compound; space group; method; result
C₂HCsN₈; Pc; r2SCAN+rVV10; "electron density of states mass 6.7 m_e; effective density of conduction states at 300 K 4.3e+20 per cm³; distance to the next conduction band 0.00 eV; hole mass 12 m_e; hole density of states mass 13 m_e; effective density of valence states at 300 K 1.1e+21 per cm³"
Br₅LiNpTl; C2/c; r2SCAN+rVV10; "electron density of states mass 18 m_e; effective density of conduction states at 300 K 2e+21 per cm³; distance to the next conduction band of its spin 0.00 eV; distance to the conduction bottom of the other spin 0.68 eV; hole mass 8.0 m_e; hole density of states mass 4.7 m_e"
AgGaHg₂Se₄; I4̄2m; HSE06 + SOC; "electron density of states mass 0.059 m_e; effective density of conduction states at 300 K 3.6e+17 per cm³; hole mass 0.82 m_e; hole mass in the lightest direction 0.70 m_e; hole mass in the heaviest direction 0.90 m_e; hole density of states mass 0.87 m_e"
AcCuIrO₅; P1̄; r²SCAN; "electron density of states mass 6.8 m_e; effective density of conduction states at 300 K 4.5e+20 per cm³; distance to the next conduction band of its spin 0.00 eV; hole mass 2.4 m_e; hole density of states mass 4.7 m_e; effective density of valence states at 300 K 2.6e+20 per cm³"
C₆H₆ClNO₂S; Cc; r2SCAN+rVV10; "electron density of states mass 9.9 m_e; effective density of conduction states at 300 K 7.8e+20 per cm³; distance to the next conduction band 0.20 eV; hole mass 16 m_e; hole density of states mass 18 m_e; effective density of valence states at 300 K 2e+21 per cm³"
CdCsNaSe₂; I4̄m2; r2SCAN+rVV10; "electron density of states mass 0.22 m_e; effective density of conduction states at 300 K 2.7e+18 per cm³; distance to the next conduction band 1.73 eV; hole mass 1.1 m_e; hole density of states mass 1.6 m_e; effective density of valence states at 300 K 5.2e+19 per cm³"
Ge2TeSe; R3m; r2SCAN+rVV10; "electron density of states mass 0.87 m_e; effective density of conduction states at 300 K 2e+19 per cm³; distance to the next conduction band 1.38 eV; hole mass 0.39 m_e; hole density of states mass 1.5 m_e; effective density of valence states at 300 K 4.8e+19 per cm³"
KLiSO4; P31c; r²SCAN; "electron density of states mass 0.61 m_e; effective density of conduction states at 300 K 1.2e+19 per cm³; distance to the next conduction band 1.41 eV; hole mass 4.8 m_e; hole density of states mass 8.2 m_e; effective density of valence states at 300 K 5.9e+20 per cm³"
MgO₁₆Ti₈; P1; r2SCAN+U; "electron density of states mass 2.7 m_e; effective density of conduction states at 300 K 1.1e+20 per cm³; distance to the next conduction band of its spin 0.17 eV; distance to the conduction bottom of the other spin 0.07 eV; hole mass 4.7 m_e; hole density of states mass 3.3 m_e"
Rb2CdH4; Pnma; r²SCAN; "electron density of states mass 1.5 m_e; effective density of conduction states at 300 K 4.5e+19 per cm³; distance to the next conduction band 0.00 eV; hole mass 2.2 m_e; hole density of states mass 3.7 m_e; effective density of valence states at 300 K 1.8e+20 per cm³"
Br₂F₁₀Ge; P2₁/c; r2SCAN+rVV10; "electron density of states mass 2.3 m_e; effective density of conduction states at 300 K 8.9e+19 per cm³; distance to the next conduction band 0.02 eV; hole mass 18 m_e; hole density of states mass 13 m_e; effective density of valence states at 300 K 1.2e+21 per cm³"
AsBa; C2/m; r2SCAN+rVV10; "electron density of states mass 1.3 m_e; effective density of conduction states at 300 K 3.8e+19 per cm³; distance to the next conduction band 0.31 eV; hole mass 0.28 m_e; hole density of states mass 0.36 m_e; effective density of valence states at 300 K 5.4e+18 per cm³"
BFO₃Pb₂; P6₃/m; r²SCAN; "electron density of states mass 1.5 m_e; effective density of conduction states at 300 K 4.4e+19 per cm³; distance to the next conduction band 0.23 eV; hole mass 3.0 m_e; hole density of states mass 11 m_e; effective density of valence states at 300 K 8.9e+20 per cm³"
KCdAsBr6; P312; r2SCAN+rVV10; "electron density of states mass 2.1 m_e; effective density of conduction states at 300 K 7.8e+19 per cm³; distance to the next conduction band 0.27 eV; hole mass 7.7 m_e; hole density of states mass 14 m_e; effective density of valence states at 300 K 1.3e+21 per cm³"
Ac₃Mg₂O₉V; P3̄m1; r²SCAN; "electron density of states mass 5.5 m_e; effective density of conduction states at 300 K 3.2e+20 per cm³; distance to the next conduction band 0.10 eV; hole mass 2.0 m_e; hole density of states mass 3.9 m_e; effective density of valence states at 300 K 1.9e+20 per cm³"
Fe₃O₂₄P₆Sn₂Ti; R3; r2SCAN+U; "electron density of states mass 7.4 m_e; effective density of conduction states at 300 K 5.1e+20 per cm³; distance to the next conduction band of its spin 1.09 eV; hole density of states mass 10 m_e; effective density of valence states at 300 K 8.5e+20 per cm³; distance to the next valence band of its spin 0.41 eV"
As2O3; P42/n; r2SCAN+rVV10; "electron density of states mass 1.6 m_e; effective density of conduction states at 300 K 5.1e+19 per cm³; distance to the next conduction band 0.00 eV; hole mass 3.5 m_e; hole density of states mass 7.9 m_e; effective density of valence states at 300 K 5.6e+20 per cm³"
N₇Pa₃Pu; Cmcm; r²SCAN; "electron density of states mass 2.6 m_e; effective density of conduction states at 300 K 1e+20 per cm³; distance to the next conduction band of its spin 0.23 eV; hole mass 3.7 m_e; hole density of states mass 5.5 m_e; effective density of valence states at 300 K 3.2e+20 per cm³"
C₁₃H₉AlBCl₆N; P1̄; r2SCAN+rVV10; "electron density of states mass 3.9 m_e; effective density of conduction states at 300 K 1.9e+20 per cm³; distance to the next conduction band 0.11 eV; hole mass 3.3 m_e; hole density of states mass 3.8 m_e; effective density of valence states at 300 K 1.9e+20 per cm³"
magnesium selenide (MgSe); P4₂/mnm; r2SCAN+rVV10; "electron density of states mass 0.23 m_e; effective density of conduction states at 300 K 2.7e+18 per cm³; distance to the next conduction band 1.18 eV; hole mass 1.4 m_e; hole density of states mass 2.1 m_e; effective density of valence states at 300 K 7.8e+19 per cm³"
ClFLi₂; P4/nmm; r²SCAN; "electron density of states mass 0.61 m_e; effective density of conduction states at 300 K 1.2e+19 per cm³; distance to the next conduction band 1.79 eV; hole mass 1.9 m_e; hole density of states mass 11 m_e; effective density of valence states at 300 K 9.1e+20 per cm³"
Li4CaP2; R-3m; r²SCAN; "electron density of states mass 1.5 m_e; effective density of conduction states at 300 K 4.6e+19 per cm³; distance to the next conduction band 1.09 eV; hole mass 0.57 m_e; hole density of states mass 1.2 m_e; effective density of valence states at 300 K 3.4e+19 per cm³"
rutile vanadium dioxide; -; r2SCAN+U; "electron density of states mass 1.8 m_e; effective density of conduction states at 300 K 6.1e+19 per cm³; distance to the next conduction band of its spin 0.00 eV; distance to the conduction bottom of the other spin 0.92 eV; hole mass 3.1 m_e; hole density of states mass 2.7 m_e"
K2RaBr6; P-1; r2SCAN+rVV10; "electron density of states mass 7.8 m_e; effective density of conduction states at 300 K 5.4e+20 per cm³; distance to the next conduction band 2.39 eV; hole mass 4.2 m_e; hole density of states mass 7.2 m_e; effective density of valence states at 300 K 4.8e+20 per cm³"